monoclinic In₅Al₂GaS₈ (C2, no. 5) by optB86b-vdW (remark: doubtful: it includes the strain energy of another functional's geometry) -> E_form -0.74 eV atom⁻¹